DFT results

When a Pd atom occupying a Cu lattice site in Cu2AgPS4 (space group Pmn21) (6.25% Pd doping) is calculated with LDA (remark: doubtful: the moment doesn't fit the electron count, so bands are partly filled on this k-mesh), the net spin moment of the cell is 0.807 μB and the largest spin moment on one atom is 0.304 μB.
We ran r²SCAN on a neutral Co-on-Cu antisite in Ru2CoCu (space group P-6m2) (36-atom cell) (remark: doubtful) and found that its net spin moment of the cell is 16.36 μB.